First-principles data

* α-cristobalite SiO2(101) with 4.9 single silanols per nm², band of the bend of OH bonded to Hf (2 modes per cell) at the reacting site before the step Hf-O-H* + Ti(OMe)4 → Hf-O-Ti(OMe)3* + MeOH (earlier: HfCl4 binds at O-H and loses Cl as HCl, then H2O replaces the grafted group's Cl with OH, releasing HCl (three times)), 1.6 nm² cell: DFT-PBEsol (remark: not checked against measurements; less sure, as it couples to atoms that were held; rough, from few k-points) absolute IR intensity A per cell (E ∥ surface, both directions summed) 600 km/mol